Calculated properties

AgAlF6 in R-3 by r2SCAN+D3(BJ)-ATM (remark: doubtful: a missing or small moment may come from starting with too little spin, or none) -> calculated VBM–CBM gap 0.00 eV
ScPtP in F4̄3m by MACE-MPA-0 (machine-learned potential) -> B0 147 GPa
Sc2Co3Ga in R-3m by r²SCAN -> minimum optical phonon frequency ω_min at the Γ point (imaginary modes negative) 85.54 1/cm
Hf₄Mo in R3̄m by optB86b-vdW -> density of states within about 0.2 eV of the Fermi energy 0.876 states/eV per atom